PBE+D3(BJ) run on Pt3SSe5 (space group P3m1), +2% biaxial strain in the (0001) plane finished: volume = 20 Å³/atom
r²SCAN run on antifluorite K2Se (space group Fm-3m) finished: mean electron effective mass = 0.34 m_e
r²SCAN run on O6RuSnSr2 (space group P4/mmm) finished: density of states within about 0.2 eV of the Fermi level = 0.171 states/eV per atom, spin polarisation near the Fermi level = -90.73 %
GGA-PBE run on LiMnS2 (space group R-3m), biaxial ε_∥ = -0.75%, (10-10) plane (remark: not the ground state) finished: volume = 16 Å³/atom
GGA-PBEsol run on Cl2Cr (space group Pnn2), biaxial ε_∥ = -0.8%, (001) plane finished: net magnetic moment = 0.0 μB/atom
PET-OMat-S (machine-learned potential) run on CuFeOS (space group Pm) (remark: doubtful: it relaxed to a cell whose proportions differ from the given one's by over 8%) finished: highest zone-centre vibration of the computed cell = 436.2 cm⁻¹
DFT-LDA run on ordered W0.5Mo0.5O3 (space group Amm2), -1.5% uniaxial deformation along [010] finished: calculated band gap = 0.8 eV
DFT-LDA run on PbSe2Zn, two-dimensional (2D) nanosheet, both in-plane lattice constants changed by +3% (remark: doubtful) finished: electron affinity = 5.8 eV
DFT-LDA run on BiBrInP, two-dimensional (2D) nanosheet, both in-plane lattice constants changed by +1% finished: lowest optical phonon at the zone centre (negative if imaginary) = 62.02 cm⁻¹
BLYP run on Cd2Co3N2Ni3 (space group Pmmm) finished: density of states within about 0.2 eV of the Fermi level = 0.835 states/eV per atom, spin polarisation near the Fermi level = -38.16 %, largest spin moment on one atom = 0.957 μB
GGA-PBE run on C2SiTi (space group P3m1), +3.6% biaxial strain parallel to (0001), zero out-of-plane strain (remark: without LO-TO splitting) finished: highest zone-center phonon frequency = 769 cm-1
RPBE run on NbGe2Sb (space group R3m), on the lattice of VGe2Sb finished: density of states within about 0.2 eV of the Fermi level = 0.590 states/eV per atom, mean Fermi velocity = 3.421 10⁵ m/s